DFT results

Sn3Pb3S4Se2 (space group P3m1, No. 156)
functional: DFT-LDA
volume: 24.9 Å³ per atom